calcite-type FeBO₃ | r²SCAN+U shifted to the HSE06 gap | onset of direct absorption at 1 per μm 3.73 eV | theoretical onset above band gap 0.06 eV | onset of direct absorption at 10 per μm 3.92 eV | direct absorption at 589 nm 0.00 per μm | efficiency of an ideal solar cell 0.5 μm thick by direct absorption 0.5 %
C₁₈H₂₈Cl₄N₄O₁₀S₂Zn (P1̄) | r²SCAN+rVV10 shifted to the HSE06 gap | onset of direct absorption at 1 per μm 4.42 eV | theoretical onset above band gap 0.00 eV | onset of direct absorption at 10 per μm 4.42 eV | direct absorption at 589 nm 0.00 per μm | efficiency of an ideal solar cell 0.5 μm thick by direct absorption 0.0 %
Ba₃Nb₂O₁₈P₄ (P1̄) | r²SCAN shifted to the HSE06 gap | onset of direct absorption at 1 per μm 4.95 eV | theoretical onset above band gap 0.05 eV | onset of direct absorption at 10 per μm 5.65 eV | direct absorption at 589 nm 0.00 per μm | efficiency of an ideal solar cell 0.5 μm thick by direct absorption 0.0 %
C₁₂H₁₂N₂O₅ (P1̄) | r²SCAN+rVV10 shifted to the HSE06 gap | onset of direct absorption at 1 per μm 3.63 eV | theoretical onset above band gap 0.14 eV | onset of direct absorption at 10 per μm 3.64 eV | direct absorption at 589 nm 0.00 per μm | efficiency of an ideal solar cell 0.5 μm thick by direct absorption 0.8 %
GdNdH₂Cl₄ (P6̄m2) | r²SCAN+rVV10 shifted to the HSE06 gap (remark: 4f levels left out) | onset of direct absorption at 1 per μm 5.26 eV | theoretical onset above band gap 0.04 eV | onset of direct absorption at 10 per μm 5.75 eV | direct absorption at 589 nm 0.00 per μm | efficiency of an ideal solar cell 0.5 μm thick by direct absorption 0.0 %
Sr3GdRhO6 (R-3c) | r²SCAN shifted to the HSE06 gap | onset of direct absorption at 1 per μm 4.07 eV | theoretical onset above band gap 0.17 eV | onset of direct absorption at 10 per μm 4.35 eV | direct absorption at 589 nm 0.00 per μm | efficiency of an ideal solar cell 0.5 μm thick by direct absorption 0.0 %
CaBi₂O₆Te (R3) | r²SCAN shifted to the HSE06 gap with spin–orbit coupling | onset of direct absorption at 1 per μm 3.27 eV | theoretical onset above band gap 0.50 eV | onset of direct absorption at 10 per μm 3.33 eV | direct absorption at 589 nm 0.00 per μm | efficiency of an ideal solar cell 0.5 μm thick by direct absorption 2.0 %
AgLiBr₂ (P4̄m2) | r²SCAN+rVV10 shifted to the HSE06 gap | onset of direct absorption at 1 per μm 3.72 eV | theoretical onset above band gap 0.04 eV | onset of direct absorption at 10 per μm 5.21 eV | direct absorption at 589 nm 0.00 per μm | efficiency of an ideal solar cell 0.5 μm thick by direct absorption 0.5 %
H₁₄SiC₄N₂F₆ (P1̄) | r²SCAN+rVV10 shifted to the HSE06 gap | onset of direct absorption at 1 per μm 9.42 eV | theoretical onset above band gap 0.19 eV | onset of direct absorption at 10 per μm 9.59 eV | direct absorption at 589 nm 0.00 per μm | efficiency of an ideal solar cell 0.5 μm thick by direct absorption 0.0 %
FeBiO₃ (C2/c) | r²SCAN+U shifted to the HSE06 gap | onset of direct absorption at 1 per μm 3.49 eV | theoretical onset above band gap 0.13 eV | onset of direct absorption at 10 per μm 3.66 eV | direct absorption at 589 nm 0.00 per μm | efficiency of an ideal solar cell 0.5 μm thick by direct absorption 1.3 %
NH₄Sb₄F₁₃ (I4̄) | r²SCAN shifted to the HSE06 gap | onset of direct absorption at 1 per μm 6.31 eV | theoretical onset above band gap 0.24 eV | onset of direct absorption at 10 per μm 6.56 eV | direct absorption at 589 nm 0.00 per μm | efficiency of an ideal solar cell 0.5 μm thick by direct absorption 0.0 %
CeLa₂Cs₃S₆ (C2/m) | r²SCAN+rVV10 shifted to the HSE06 gap | onset of direct absorption at 1 per μm 3.20 eV | theoretical onset above band gap 0.31 eV | onset of direct absorption at 10 per μm 5.21 eV | direct absorption at 589 nm 0.00 per μm | efficiency of an ideal solar cell 0.5 μm thick by direct absorption 2.3 %
AuBa₂O₃ (Cmcm) | r²SCAN shifted to the HSE06 gap | onset of direct absorption at 1 per μm 3.64 eV | theoretical onset above band gap 0.29 eV | onset of direct absorption at 10 per μm 3.86 eV | direct absorption at 589 nm 0.00 per μm | efficiency of an ideal solar cell 0.5 μm thick by direct absorption 0.8 %
Mn₂Ca₃O₆ (I4/mmm) | r²SCAN+U shifted to the HSE06 gap | onset of direct absorption at 1 per μm 3.29 eV | theoretical onset above band gap 0.48 eV | onset of direct absorption at 10 per μm 4.12 eV | direct absorption at 589 nm 0.00 per μm | efficiency of an ideal solar cell 0.5 μm thick by direct absorption 1.8 %
KLuP2S6 (P-1) | r²SCAN shifted to the HSE06 gap | onset of direct absorption at 1 per μm 3.77 eV | theoretical onset above band gap 0.14 eV | onset of direct absorption at 10 per μm 4.19 eV | direct absorption at 589 nm 0.00 per μm | efficiency of an ideal solar cell 0.5 μm thick by direct absorption 0.4 %
Pb6LaO7Cl (C2/m) | r²SCAN+rVV10 shifted to the HSE06 gap | onset of direct absorption at 1 per μm 3.18 eV | theoretical onset above band gap 0.21 eV | onset of direct absorption at 10 per μm 3.68 eV | direct absorption at 589 nm 0.00 per μm | efficiency of an ideal solar cell 0.5 μm thick by direct absorption 2.7 %
MnRbBr₃ (P6₃cm) | r²SCAN+U+rVV10 shifted to the HSE06 gap | onset of direct absorption at 1 per μm 4.79 eV | theoretical onset above band gap 0.05 eV | onset of direct absorption at 10 per μm 4.95 eV | direct absorption at 589 nm 0.00 per μm | efficiency of an ideal solar cell 0.5 μm thick by direct absorption 0.0 %
Na₂Fr₃F₅ (I4/mmm) | r²SCAN shifted to the HSE06 gap with spin–orbit coupling | onset of direct absorption at 1 per μm 6.90 eV | theoretical onset above band gap 0.56 eV | onset of direct absorption at 10 per μm 7.99 eV | direct absorption at 589 nm 0.00 per μm | efficiency of an ideal solar cell 0.5 μm thick by direct absorption 0.0 %
C₁₂H₁₉N₃O₃ (P2₁) | r²SCAN+rVV10 shifted to the HSE06 gap | onset of direct absorption at 1 per μm 5.44 eV | theoretical onset above band gap 0.11 eV | onset of direct absorption at 10 per μm 5.60 eV | direct absorption at 589 nm 0.00 per μm | efficiency of an ideal solar cell 0.5 μm thick by direct absorption 0.0 %
C₁₅H₁₃ClN₂O₂ (P1̄) | r²SCAN+rVV10 shifted to the HSE06 gap | onset of direct absorption at 1 per μm 3.51 eV | theoretical onset above band gap 0.05 eV | onset of direct absorption at 10 per μm 3.52 eV | direct absorption at 589 nm 0.00 per μm | efficiency of an ideal solar cell 0.5 μm thick by direct absorption 1.2 %
GaBa₂HP₄O₁₄ (P1̄) | r²SCAN shifted to the HSE06 gap | onset of direct absorption at 1 per μm 7.98 eV | theoretical onset above band gap 0.68 eV | onset of direct absorption at 10 per μm 8.47 eV | direct absorption at 589 nm 0.00 per μm | efficiency of an ideal solar cell 0.5 μm thick by direct absorption 0.0 %
Bi₂S₃O₁₂ (C2/c) | r²SCAN shifted to the HSE06 gap | onset of direct absorption at 1 per μm 6.04 eV | theoretical onset above band gap 0.03 eV | onset of direct absorption at 10 per μm 6.28 eV | direct absorption at 589 nm 0.00 per μm | efficiency of an ideal solar cell 0.5 μm thick by direct absorption 0.0 %
YCe₂Cs₃Se₆ (C2/m) | r²SCAN+rVV10 shifted to the HSE06 gap | onset of direct absorption at 1 per μm 3.24 eV | theoretical onset above band gap 0.41 eV | onset of direct absorption at 10 per μm 5.02 eV | direct absorption at 589 nm 0.00 per μm | efficiency of an ideal solar cell 0.5 μm thick by direct absorption 1.7 %
BaAcAgS3 (Cmcm) | r²SCAN+rVV10 shifted to the HSE06 gap | onset of direct absorption at 1 per μm 3.35 eV | theoretical onset above band gap 0.48 eV | onset of direct absorption at 10 per μm 3.81 eV | direct absorption at 589 nm 0.00 per μm | efficiency of an ideal solar cell 0.5 μm thick by direct absorption 1.9 %
V₂AcGdO₈ (I4̄m2) | r²SCAN shifted to the HSE06 gap | onset of direct absorption at 1 per μm 4.80 eV | theoretical onset above band gap 0.32 eV | onset of direct absorption at 10 per μm 5.21 eV | direct absorption at 589 nm 0.00 per μm | efficiency of an ideal solar cell 0.5 μm thick by direct absorption 0.0 %
VO(H2PO2)2·H2O (C2/c) | r²SCAN+U+rVV10 shifted to the HSE06 gap | onset of direct absorption at 1 per μm 4.48 eV | theoretical onset above band gap 0.19 eV | onset of direct absorption at 10 per μm 6.61 eV | direct absorption at 589 nm 0.00 per μm | efficiency of an ideal solar cell 0.5 μm thick by direct absorption 0.0 %
C24H16F4N2O4 (P-1) | r²SCAN+rVV10 shifted to the HSE06 gap | onset of direct absorption at 1 per μm 4.09 eV | theoretical onset above band gap 0.03 eV | onset of direct absorption at 10 per μm 4.49 eV | direct absorption at 589 nm 0.00 per μm | efficiency of an ideal solar cell 0.5 μm thick by direct absorption 0.0 %
C₁₀H₁₈I₂O₄Sn (C2/c) | r²SCAN+rVV10 shifted to the HSE06 gap | onset of direct absorption at 1 per μm 4.74 eV | theoretical onset above band gap 0.01 eV | onset of direct absorption at 10 per μm 5.06 eV | direct absorption at 589 nm 0.00 per μm | efficiency of an ideal solar cell 0.5 μm thick by direct absorption 0.0 %
PtDyF₇ (P2₁/c) | r²SCAN shifted to the HSE06 gap (remark: 4f levels left out) | onset of direct absorption at 1 per μm 4.82 eV | theoretical onset above band gap 0.19 eV | onset of direct absorption at 10 per μm 7.03 eV | direct absorption at 589 nm 0.00 per μm | efficiency of an ideal solar cell 0.5 μm thick by direct absorption 0.0 %
WZrBaO₆ (P3̄1c) | r²SCAN shifted to the HSE06 gap | onset of direct absorption at 1 per μm 5.21 eV | theoretical onset above band gap 0.29 eV | onset of direct absorption at 10 per μm 5.39 eV | direct absorption at 589 nm 0.00 per μm | efficiency of an ideal solar cell 0.5 μm thick by direct absorption 0.0 %
Sr2ThF8 (I4/mmm) | r²SCAN shifted to the HSE06 gap | onset of direct absorption at 1 per μm 9.35 eV | theoretical onset above band gap 0.29 eV | onset of direct absorption at 10 per μm 9.49 eV | direct absorption at 589 nm 0.00 per μm | efficiency of an ideal solar cell 0.5 μm thick by direct absorption 0.0 %
ZrCrSbO₆ (P4₂nm) | r²SCAN+U shifted to the HSE06 gap | onset of direct absorption at 1 per μm 4.53 eV | theoretical onset above band gap 0.27 eV | onset of direct absorption at 10 per μm 5.71 eV | direct absorption at 589 nm 0.00 per μm | efficiency of an ideal solar cell 0.5 μm thick by direct absorption 0.0 %